VWSi4 in P4/mmm, No. 123
functional: DFT (PBEsol)
enthalpy of formation: -0.49 eV per atom

Pt7Sn3 (110) surface in C2/m, No. 12, 7.6 Å film
functional: r2SCAN meta-GGA
remark: doubtful: it includes the strain energy of another functional's geometry
E_surf: 1.41 J m⁻²

K2AlH5 in P4/mmm, Pb substituting for Al, 1 in 4
functional: r2SCAN meta-GGA
remark: doubtful: the moment doesn't fit the electron count, so bands are partly filled on this k-mesh
total spin magnetic moment of the cell: 0.852 μB
largest atomic spin magnetic moment: 0.097 μB

TaMo4N5 in Amm2, No. 38, V_{Mo}^0 (site 4 of 4), 50-atom cell, from the pure elements
functional: PET-OMat-S (machine-learned potential)
defect formation energy: -0.45 eV

GST124 in R3m, No. 160, Fe_{Sb} (site 2 of 2), 1 in 8
functional: rVV10
remark: doubtful: the moment doesn't fit the electron count, so bands are partly filled on this k-mesh
total spin magnetic moment of the cell: 3.934 μB
largest atomic spin magnetic moment: 3.223 μB

LaPtAs (110) surface in I41md, No. 109, 5.9 Å film
functional: WC
EA: 3.22 eV

MnBiSe2Br (010) surface in Pnma, No. 62, 8.0 Å film
functional: HSEsol
remark: not the ground state
computed VBM–CBM gap: 2.18 eV

TaPt3S4Se4 in P3m1, No. 156, Te_{S} (site 4 of 4), 1 in 12
functional: optB88-vdW
D(E) averaged from about 0.4 eV below to about 0.4 eV above EF: 0.231 states/eV per atom